{"compound": "ThBi2", "space_group": "P4/nmm", "system": "(100) surface, ending in ThBi2 over ThBi2", "method": "r²SCAN+rVV10", "work function φ [eV]": 4.29}
{"compound": "Co2ZnGe", "space_group": "Fm-3m", "system": "(111) surface, ending in Zn over Co", "method": "r2SCAN", "work function φ [eV]": 4.38}
{"compound": "L10 iron palladium(100) surface", "system": "outermost layer a half-occupied layer of Fe, subsurface Pd", "method": "r2SCAN", "work function φ [eV]": 4.35}
{"compound": "Ba-Ir-Cu-Al compound Ba2IrCuAl4", "space_group": "Amm2, #38", "system": "(100) slab, outermost layer a half-occupied layer of BaCu, subsurface Al", "method": "r2SCAN", "work function φ [eV]": 2.70}